crystal & space group & case & theory & Bader charge of the Hf atom in charge state +1 [e] & Bader charge of the Hf atom in charge state 0 [e] \\
\hline
GaAlSb2 & P-4m2, No. 115 & Hf substituting for Ga (Hf_Ga), alloy with ordered site occupancies & r2SCAN+rVV10 & 1.61 & 1.46 \\